DFT results

Task: estimate the r2SCAN+rVV10 result for parallel-stacked bilayer MoS2 in AbA AbA registry (at -1% biaxial strain, sites lettered from the bottom, anions in capitals) (remark: not checked against measurements).
Answer: energy measured from that of the AbA BcB registry 65.91 meV per unit cell and interlayer separation measured between the facing planes of atoms 3.716 Å

Task: estimate the transition-state theory on r2SCAN+rVV10 result for the reaction Ru(PhEt)(Et-chd) → Ru(PhEt)* + Et-chd* (Ru(PhEt)(Et-chd) = (1-ethyl-1,4-cyclohexadiene)(ethylbenzene)ruthenium) at a full inhibitor layer of trimethoxy(propyl)silane (bound by Si(nPr)(OMe)3 → SiC5H13O2* + CH3O*; 1.7 per nm²) on clean TiN(100) (1.78 nm² cell, gas at 10 Pa) (remark: not checked against measurements; from a constrained structure, not a true saddle; its electronic state is in doubt; with estimated vibrations).
Answer: lg(A/s⁻¹) for the forward reaction of the adsorbed reactant, T = 250 °C 13.9 and decadic logarithm of the rate coefficient in s⁻¹ for reaction out of the adsorbed state at 250 °C -26.9

Q: What does HSE06 on r2SCAN+rVV10 geometries give for Mg-doped m-Hf0.5Zr0.5O2 (P21/c), 3.12 cat% Mg, with 1.56% compensating O vacancies (clamped to the polar phase's (111) plane at 0% biaxial strain, in its own lowest orientation, one quasi-random Zr16Hf15MgO63 cell) (remark: not checked against measurements; the monoclinic phase is strongly distorted)?
A: The energy relative to the polar orthorhombic Pca2_1 film is 15.8 meV per formula unit.

Q: What does HSE06 hybrid DFT give for V_O + 2 F near the a-Al2O3/a-InGaZnO4 interface (6.6 Å into the amorphous InGaZnO4 from interface 2) (remark: one site in one model; a lower structure may be missing; not checked against measurements)?
A: The ΔE_pass relative to F2 molecules, E_F at mid-gap of a-InGaZnO4 (negative = exothermic) is -4.91 eV and the passivation energy from 2 HF with H2 as by-product, negative when exothermic, Fermi level mid-gap in amorphous InGaZnO4 is 0.90 eV.

Task: estimate the HSE06 hybrid DFT result for tetragonal (P42/nmc) Hf0.5Zr0.5O2 with Y on 12.5% of the cation sites and Nb on 12.5% of the cation sites (stress-free, one quasi-random Hf12Zr12Y4Nb4O64 cell) (remark: the same calculation in r2SCAN+rVV10 missed its lab check).
Answer: direction-averaged clamped-strain static permittivity 36.5, lowest principal static κ at fixed strain 22.4, second-largest principal static permittivity at constant strain 41.7 and maximum principal static dielectric constant, strain-clamped 45.3

Q: What does r2SCAN-D4//ωB97X-D3(BJ) give for the gas-phase EI fragmentation pathway YI2(OH) + e⁻ → [YI2]⁺ + OH + 2e⁻ (remark: not checked against measurements)?
A: The thermodynamic threshold (T = 0 K) is 11.92 eV.

Q: What does a mean-field microkinetic model on r2SCAN+rVV10//rev-vdW-DF2 (worse than guessing on published processes) give for thermal ALD of Ru on Ru(0001) from Ru(C6H6)(tmm), then O2, then NH3 (doses: 10 Pa for 2 s then 100 Pa for 10 s then 100 Pa for 10 s, with 5 s purges, tmm: trimethylenemethane) (remark: this model missed its lab check; the model has no sink for the precursor's carbon, so any that stays limits growth; self-limited growth)?
A: The net growth per cycle of ruthenium at a deposition temperature of 400 °C is 4.6 atoms/nm².

Q: What does HSE06 on r2SCAN geometries give for an In atom (bonded to 4 O; to 6 O without the defect; 3.20 Å from the defect) at an O vacancy holding two H (charge +2; as one H on metal and a hydroxyl; the missing O was bonded to 4 In; nearest metals In at 2.1 Å, In at 2.2 Å, In at 2.3 Å, In at 2.7 Å and In at 3.6 Å) in amorphous In-Ga-Zn-O (In:Ga:Zn = 4:1:1) (remark: such values missed their lab check, which had only other elements; a learned potential made the glass; includes a lasting rearrangement of the glass)?
A: The C_Q(¹¹⁵In) is -343 MHz.